Within PBEsol, BaCa₂ZnO₄ (space group Cmmm, No. 65) (remark: doubtful: the cell and its end members may not have kept one structure) is found to have a formation energy referenced to the Cmmm phases of Ca₃ZnO₄ and Ba₃ZnO₄ of 42.16 meV per atom.

Within r²SCAN, Ba₂CaZnO₄ (space group Cmmm, No. 65) (remark: doubtful: the cell and its end members may not have kept one structure) is found to have a formation energy referenced to the Cmmm phases of Ca₃ZnO₄ and Ba₃ZnO₄ of 115.0 meV per atom.